LaPRh in I41md, Y at the La position, site fraction 1/10 | HISS | DOS near E_F (about ±0.4 eV): 0.357 states/eV per atom
Ge2Ni2Pr in I4/mmm | PBEsol | DOS near E_F (about ±0.4 eV): 1.830 states/eV per atom | spin polarization ratio near the Fermi energy: 57.63 % | largest local magnetic moment (spin contribution): 1.951 μB
Ti5Ta5Si6 in Amm2, neutral Ta vacancy (next to 5 Si, 6 Ta and 4 Ti), 32-atom cell | HSE06 | DOS near E_F (about ±0.4 eV): 0.475 states/eV per atom
Ni3Pd3Sn2 in Pmmm | r2SCAN | DOS near E_F (about ±0.4 eV): 0.684 states/eV per atom
τ-manganese aluminum | HSE06 | DOS near E_F (about ±0.4 eV): 0.380 states/eV per atom | spin polarization ratio near the Fermi energy: -44.18 % | largest local magnetic moment (spin contribution): 3.884 μB; vs lab value: MnAl (τ, P4/mmm): ordered moment = 1.94 μB (for Mn)
Al2GaN2P in P3m1, neutral P self-interstitial, supercell size: 24 atoms | r2SCAN-L | DOS near E_F (about ±0.4 eV): 0.075 states/eV per atom
Al4Ni5Sc in P4/mmm, Ag at the Ni position (14-fold site), site fraction 1/20 | rev-vdW-DF2 | DOS near E_F (about ±0.4 eV): 0.490 states/eV per atom
Zr4CuAs in P4/mcc | N12 | DOS near E_F (about ±0.4 eV): 0.947 states/eV per atom
Ir4Si5 in P21/m, Sb at the Ir position (next to 3 Ir and 7 Si), site fraction 1/16 | r2SCAN+SOC | DOS near E_F (about ±0.4 eV): 0.192 states/eV per atom
InLa3O3 in C2/m, neutral O self-interstitial, supercell size: 28 atoms | r2SCAN (remark: doubtful: the cell may not be fully relaxed) | DOS near E_F (about ±0.4 eV): 0.343 states/eV per atom
Tl2Fe3S4 in C2/m, neutral Fe-on-Tl antisite, 36-atom cell | PBEsol (remark: doubtful) | DOS near E_F (about ±0.4 eV): 0.782 states/eV per atom | spin polarization ratio near the Fermi energy: -8.79 % | total spin moment m_s of the cell: 5.006 μB | largest local magnetic moment (spin contribution): 2.175 μB
Ga8Sr3 in P-1, neutral vacant Sr site (14-fold site), supercell size: 44 atoms | rev-vdW-DF2 | DOS near E_F (about ±0.4 eV): 0.420 states/eV per atom